DFT results

formula & theory & result \\
\hline
Mo(100)/SrCeN$_{2}$(10$\bar{1}$4) interface & r2SCAN+rVV10 & shortest distance across 1.96 Å; interface dipole 2.05 eV \\
P63/mmc CrSb(0001) on R-3m RbLuSe2(0001) & r2SCAN+rVV10 & shortest distance across 3.79 Å; interface dipole 3.07 eV \\
CuAlTe$_{2}$(001)/GaP(100) interface & r2SCAN+rVV10 & shortest distance across 2.23 Å \\
ScPd$_{3}$(111)/Ge$_{2}$Sb$_{2}$Te$_{5}$(0001) interface & r2SCAN+rVV10 & shortest distance across 2.56 Å; interface dipole 0.25 eV \\
Cu$_{3}$Al(100)/NiTiO$_{3}$(0001) interface & r2SCAN+rVV10 & shortest distance across 1.85 Å; interface dipole 1.05 eV \\
Fd-3m HfW2(100) on P4/nmm WO3(001) & r2SCAN+rVV10 & shortest distance across 2.09 Å; interface dipole -1.98 eV \\
AuSn(10$\bar{1}$0)/SrNb$_{2}$O$_{6}$(101) interface & r2SCAN+rVV10 & shortest distance across 2.25 Å; interface dipole 0.10 eV \\
Mo$_{3}$Si(100)/AlF$_{3}$(01$\bar{1}$2) interface & r2SCAN+rVV10 & shortest distance across 2.16 Å; interface dipole -0.77 eV \\
P63/mmc Er(0001) on F-43m InP(110) & r2SCAN+rVV10 & shortest distance across 2.63 Å; interface dipole -0.88 eV \\
Ta$_{6}$S(10$\bar{1}$)/Zr$_{3}$GeO$_{8}$(001) interface & r2SCAN+rVV10 & shortest distance across 1.99 Å; interface dipole -0.21 eV \\
NiSi(001)/YN(100) interface & r2SCAN+rVV10 & shortest distance across 1.82 Å; interface dipole 1.75 eV \\
InBO$_{3}$(10$\bar{1}$4)/SiO$_{2}$(001) [P4$_{1}$2$_{1}$2] interface & r2SCAN+rVV10 & shortest distance across 1.56 Å \\
Pb(110)/Bi$_{12}$GeO$_{20}$(110) interface & r2SCAN+rVV10 & shortest distance across 2.26 Å; interface dipole 0.24 eV \\
ScRh$_{3}$(110)/CaPdF$_{6}$(01$\bar{1}$2) interface & r2SCAN+rVV10 & shortest distance across 1.98 Å; interface dipole -3.07 eV \\
Cmcm Pd3S(001) on C2/c MgGeO3(110) & r2SCAN+rVV10 & shortest distance across 2.20 Å; interface dipole 0.28 eV \\
Pm-3m HoTl(110) on P4/nmm TmOI(001) & r2SCAN+rVV10 & shortest distance across 3.59 Å; interface dipole 0.79 eV \\